Formula	Case	Functional	Remark	Ga 2p binding energy shift scatter (1σ, 9 sites where the selected atom is Ga) [eV]
non-crystalline Ga-Zn oxide of metal composition Ga:Zn = 1:1	metal atom (of those within 4 Å) whose 1s level changes most at an O vacancy (charge +2)	r2SCAN ΔSCF	not checked against measurements; a learned potential made the glass; some sites include a lasting rearrangement of the glass	0.25